{"formula": "peroxide center from intrinsic hole trapping (q = +2) in amorphous indium-gallium-zinc oxide with a metal atom ratio of 4:1:1", "case": "charge +2, as a peroxide ion, with O bonded to In at 2.23 Å, In at 2.35 Å, In at 2.40 Å, and O bonded to Zn at 2.01 Å, In at 2.41 Å", "xc": "r2SCAN", "remark": "a learned potential made the glass", "d(O–O) [Å]": 1.494, "highest defect-mode frequency in the harmonic, fixed-host approximation [cm-1]": 826, "mean QTAIM charge of those O atoms [e]": -0.71}
{"formula": "bare Ru(0001) versus amorphous TiO2 with 4.1 OH per nm²", "case": "initial uptake of tricarbonyl(trimethylenemethane)ruthenium after the inhibitor trimethoxy(propyl)silane (100 Pa; a layer with a one-molecule gap in each cell wherever it stays), precursor at 10 Pa", "xc": "transition-state theory on optB88-vdW//r2SCAN+rVV10 (no better than guessing on published processes)", "remark": "r2SCAN+rVV10 missed its lab check on sticking probabilities; first steps on ideal surfaces, not a film's selectivity; one patch of a glass that a learned potential made; this approach missed its lab check on selectivity; uptake on Ru(0001) may be too high", "log10 of the relative uptake rate on Ru(0001) versus TiO2 at 150 °C": 8.4}